formula; space group; case; theory; remark; surface energy γ [J/m^2]
AuHg₃Si₂OF₁₃; P1; (10-1) slab; DFT-r2SCAN; may be polar; 0.29
Mn-Fe compound MnFe₂; Fd-3m; (331) slab; DFT-r2SCAN; -; 2.09
lutetium cobalt chromium oxide LuCo₃Cr₄O₁₂; Im-3; (211) slab; DFT-r2SCAN; may be polar; 1.65
Y-Fe-Ni compound Y₉Fe₄Ni₂; P-1; (100) slab; DFT-r2SCAN; -; 1.13
Nb-V-Mn compound Nb₃V₂Mn₇; R3m; (10-17) slab; DFT-r2SCAN; -; 2.45
lithium bismuth selenide LiBiSe₂; Fd-3m; (100) slab; r2SCAN+rVV10; -; 0.43
BaCu2S2; P21/c; (021) surface; DFT-r2SCAN; -; 0.52
manganese chromium vanadium telluride MnCr₂VTe₆; R-3; (0001) slab; DFT-r2SCAN; -; 0.50